reaction RhCp(CO)2* → Rh(CO)2* + (Cp)* on Rh(111) by harmonic transition-state theory on optB88-vdW//rev-vdW-DF2 (remark: the same calculation in rev-vdW-DF2 missed its lab check on barriers; a ligand is bound by another atom than usual; it probably has a faster way to split; DFT didn't follow the whole path) → log10 of the backward rate constant in site⁻¹ s⁻¹ at 300 °C and unit coverages 3.9